DFT results

otherwise H-terminated Si0.5Ge0.5(001)-(2×1), coherently strained to Si (−2.0% strain), reaction Si2H6(g) → SiH3* + SiH3* (dissociative adsorption) at the two atoms of one dimer (bare Ge and bare Ge), in-plane supercell area 2.36 nm² by rev-vdW-DF2//r2SCAN+rVV10 (remark: not checked against measurements; one random arrangement of the alloy) -> adsorption energy before reaction (negative if bound) -0.42 eV, reaction energy from separated reactants to product -1.79 eV
Cl-covered Si(001)-2×1 with rebonded SB steps, reaction Si2H6(g) + Cl* → SiH3* + SiH3Cl(g) (exchange with a surface group; the two bonds swap partners) at a surface Si atom that is rebonded to a step, 4.73 nm² cell by HSE06-D3(BJ)//r2SCAN+rVV10 with a ωB97M-V cluster correction (remark: not checked against measurements) -> adsorption energy before reaction (negative if bound) -0.38 eV
amorphous SiO2 with a surface OH concentration of 4.1 per nm², reaction O-H* + Si(nPr)Cl3 → O-SiCl3* + C3H8 (first ligand exchange), in-plane supercell area 1.45 nm² by rev-vdW-DF2//r2SCAN+rVV10 (remark: not checked against measurements; one patch of a glass that a learned potential made) -> adsorption energy before reaction (negative if bound) -0.74 eV, E_rxn (separated products vs. separated reactants) -1.30 eV, energy of the adsorbed products relative to the separated reactants, before desorption -1.58 eV, desorption energy of the gas-phase product 0.28 eV
clean strained-Ge (001) surface (2×1, −1.5% in-plane strain), reaction SiH2Cl2(g) → SiHCl2* + H* (dissociative adsorption) at the two atoms of one dimer (bare Ge and bare Ge), in-plane supercell area 2.48 nm² by HSE06-D3(BJ)//r2SCAN+rVV10 (remark: not checked against measurements) -> adsorption energy before reaction (negative if bound) -0.59 eV, reaction energy from separated reactants to product -1.80 eV